GGA-PBE run on Bi₂ScAlO₆ (space group P4/mmm, No. 123) finished: mean electron mass = 0.17 m_e
DFT-LDA run on CdMg₃S₃Te (space group P3m1, No. 156), +2% biaxial strain in the (0001) plane finished: mean electron mass = 0.18 m_e
DFT-LDA run on BiSbS3, sheet, +6% biaxial strain in its plane (remark: doubtful: the gap is so narrow that the bands may be inverted) finished: mean electron mass = 0.15 m_e
RPBE run on Pb₂HfSnO₆ (space group P4mm, No. 99), on the lattice of Pb2TiSnO6 finished: mean electron mass = 0.33 m_e
GFN1-xTB (tight binding) run on 21R-SiC (space group R3m), +6.75% shear strain between [11-20] and [1-100] finished: mean electron mass = 0.57 m_e; vs experimental value: unstrained SiC (α, P63mc): electron mass = 0.6 m_e (averaged effective mass)
GGA-PBEsol run on YSc2In3N6 (space group C2/m), +0.5% biaxial strain in the (010) plane (remark: doubtful) finished: mean electron mass = 0.21 m_e
r2SCAN meta-GGA run on CsMgF3 (space group Pm-3m) finished: mean electron mass = 0.44 m_e
GGA-PBE run on AlN (space group F-43m), -1% biaxial strain in the (111) plane finished: mean electron mass = 0.37 m_e
r2SCAN+D3(BJ) run on Mg3H4O5 (space group P-3m1), +1% uniaxial strain along [1-100] finished: mean electron mass = 0.45 m_e
rVV10 run on WMo3S3Te5 (space group Cm) finished: mean electron mass = 0.65 m_e
GFN1-xTB (tight binding) run on WMoSe4, sheet, +1.5% uniaxial strain along a shortest lattice vector finished: mean electron mass = 0.56 m_e
GGA-PBE run on Sn₂Ge₃SiN₈ (space group C2, No. 5), +1.2% biaxial strain in the (001) plane finished: mean electron mass = 0.16 m_e